crystal & case & functional & remark & result \\
\hline
pristine NiSi(010) in the Pnma setting with b as the smallest lattice parameter & surface Ni atom (bonded to H and 5 Si, and to Si of the adsorbate; 0.2 Å above the adsorbate-free surface's top heavy atom) beside intact adsorbed SiH3, coverage 0.89 per nm² & RPBE ΔSCF on r²SCAN+rVV10 geometries & its lab check passed, but had no case like this; the thin slab distorts; the surface is metastable, as it has a lower form; its calibration, in a metal, may not carry over; at best metastable, as a reacted form is lower & E$_{B}$(Ni 2p3/2) (E$_{F}$ = 0, calibrated to one experimental line) 853.14 eV \\
bare NiAl(110) surface & surface Ni atom (bonded to H, 6 Al and 4 Ni, and to Ge of the adsorbate; level with the adsorbate-free surface's top heavy atom; one of 2 alike) beside reacted GeH4 (split into GeH3 (on Ni) and H (on Ni)), coverage 1.08 per nm² & r²SCAN ΔSCF on r²SCAN+rVV10 geometries & its lab check passed, but had no case like this; other products may be lower & E$_{B}$(Ni 2p3/2) (E$_{F}$ = 0, calibrated to one experimental line) 853.02 eV; XPS chemical shift of Ni 2p3/2 from the substrate component 0.15 eV; Ni 2p3/2 initial-state shift vs. the substrate line 0.16 eV; final-state relaxation term in BE(Ni 2p3/2) − BE(substrate Ni 2p3/2) -0.01 eV \\